Compound  Symmetry  System  Functional  Remark  Result
single gas-phase pair of neutral Co and Ta atoms  -  lowest electronic state found, classical scattering by the repulsive part of the potential, by centre-of-mass energy  scalar-relativistic LDA  not checked against measurements  momentum-transfer cross section (at 100 eV) 3.80 Å²; momentum-transfer cross section (at 300 eV) 2.57 Å²; momentum-transfer cross section (at 1000 eV) 1.53 Å²; momentum-transfer cross section (at 3000 eV) 0.858 Å²
Ge(SiH₃)(OH)₂-SiH₃ + H₂SO₅ reaction in water (Ge–Si bond oxidation, cluster model of SiGe)  -  3 further explicit waters, etchant at 1 mol/L, its parts already together, multistep oxidation  PBE0-D3(BJ)/SMD//B3LYP-D4  this method missed its lab check; the change with temperature is unreliable; a lower path may exist; ωB97M-V's barriers for Ge and SiGe are far above those from measured etch rates  log10 of the Eyring rate per bond in s⁻¹ (80 °C, 1 mol/L of preassociated etchant) -0.3; log10 of the Eyring rate per bond in s⁻¹ (130 °C, 1 mol/L of preassociated etchant) 0.2
CHC* → C2* + H* on the Si-terminated Mo₅Si₃(110) surface  -  -  optB88-vdW//rev-vdW-DF2  not checked against measurements  reaction energy (each species adsorbed separately) 0.92 eV
a-In–Ga–Zn–O with cation ratio In:Ga:Zn = 2:1:2  -  In atom (neighbours O at 2.10, 2.19, 2.22, 2.27 and 2.28 Å; H at 1.89 Å; nearest metal In at 3.24 Å; 1.89 Å from the defect) at an O vacancy holding two H (charge 0; as two H on metals; the missing O was bonded to 2 In and 2 Zn; nearest metals In at 2.2 Å, In at 2.2 Å, Zn at 2.6 Å, Zn at 3.1 Å and In at 3.7 Å)  DFT (r2SCAN)  such values missed their lab check, which had only other elements; a learned potential made the glass; the sign means little, as η is near 1  quadrupole coupling C_Q of ¹¹⁵In -113 MHz; field-gradient asymmetry η 0.97
Si₀.₅Ge₀.₅(100)-2×1 passivated with one chlorine atom per dimer atom  -  recoil ejection of Cl from the surface, kick along the outward normal to the Cl atom, which has 1 Cl-Si bond to the surface and lies 0.11 Å below the highest atom, 1.22 nm² cell at 0 K  r2SCAN+rVV10 on r2SCAN geometries  not checked against measurements  frozen-atom removal energy (to take neutral Cl far away with every atom frozen) 4.20 eV
ZrO₂ in the monoclinic P21/c phase with cation-site fractions of 12.5% Y and 6.25% Ce and a compensating O-site vacancy fraction of 3.12%  -  stress-free, one quasi-random Zr26Y4Ce2O62 cell  DFT (r2SCAN)  not checked against measurements; the polar phase is strongly distorted  energy relative to the polar Pca21 phase -9.1 meV per formula unit
a parallel bilayer of PtS2 on GaS in AbbA AbC stacking  -  sites lettered from the bottom, anions in capitals, strained to a common lattice  DFT (LDA)  not checked against measurements  energy relative to AbbA BcA stacking 74.55 meV per unit cell; interlayer spacing between the facing atomic planes 3.681 Å; electrostatic potential step (vacuum above minus below) -58.9 mV
CH₂⁻ + CHCl fragmentation channel in DEA to gaseous C₂H₃Cl  -  parent molecule: chloroethylene  PBE0-D3(BJ)//ωB97X-D3(BJ)  not checked against measurements; a ground state's spin is unsure  thermochemical threshold energy at 0 K 6.54 eV
single gas-phase pair of neutral Fe and Te atoms  -  lowest electronic state found, positive if the Te end is positive  scalar-relativistic r2SCAN  -  dipole moment (0.7 Å apart) -1.83 D; dipole moment (0.8 Å apart) -3.96 D; dipole moment (0.9 Å apart) -2.39 D; dipole moment (1 Å apart) -0.55 D; dipole moment (1.1 Å apart) -0.38 D; dipole moment (1.2 Å apart) -0.23 D
Rh  Fm3̄m, #225  unsupported (111) film with a thickness of 1.76 nm, made, 8 atomic layers  DFT (r2SCAN)  the relaxation wasn't fully converged; magnetic here, unlike the bulk, perhaps spuriously; its moments are unsure; functionals differ widely on its moments  largest atomic magnetic moment 0.25 μB; lowest atomic magnetic moment (negative if opposed to the largest) -0.05 μB; net sum of the atomic magnetic moments (per 8-atom cell) 0.54 μB
Si dangling bond back-bonded to three C atoms near the SiO₂/4H-SiC(112̄0) interface  -  0.8 Å into the 4H-SiC from interface 2, total charge +1, reaction: Si-H → bare Si + H in a nearby bond  HSE06 + transition-state theory with a kT/h prefactor  one path at one site in one model; this method missed its lab check  log10 of the zero-point-corrected reverse rate per second (at 125 °C) 8.5; log10 of the zero-point-corrected reverse rate per second (at 400 °C) 10.5
baddeleyite-type HfO₂  -  Hᵢ center, net spin 1 μB at charge 0 and 0 μB at charge -1  hybrid DFT (HSE06)  one charge is never the lowest (negative U); the host also self-traps holes; such values missed their lab check  emission width at 0 K (hole capture at charge -1) 0.55 eV
polar orthorhombic (Pca21) Hf₀.₅Zr₀.₅O₂ with Ce on 6.25% of the cation sites  -  (001) film at -1% biaxial strain, one quasi-random Hf15Zr15Ce2O64 cell, uniform polarization reversal with oxygen crossing the cation planes, through Pbcm  DFT (r2SCAN)  the same calculation in r2SCAN+rVV10 missed its lab check; real films switch at far lower fields  intrinsic coercive field from the path's steepest slope (forward) 17.4 MV/cm; intrinsic coercive field from the path's steepest slope (backward) 17.5 MV/cm
perovskite-structured KTaO₃  -  (001) film at +3% biaxial strain, space group Amm2  DFT (LDA)  not checked against measurements  strain energy relative to the stress-free cell 130.1 meV per formula unit; mean in-plane stress (positive if tensile) 8.8 GPa
gaseous Mo(cod)(CO)  -  name: carbonyl(1,5-cyclooctadiene)molybdenum  ωB97M-V//ωB97X-D3(BJ)  -  Mo 4d share of the extra electron's orbital in the relaxed anion 77 %; C 2p share of the extra electron's orbital in the relaxed anion 13 %; root-mean-square radius of the extra electron's orbital in the relaxed anion 1.6 Å
polar orthorhombic (Pca21) ZrO2  -  (101) film at +3% biaxial strain, single domain, axis 1 the long one and 3 along the polarization as counted from fluorite  DFT (PBEsol)  not checked against measurements  elastic constant C44 67 GPa; elastic constant C55 25 GPa; elastic constant C66 85 GPa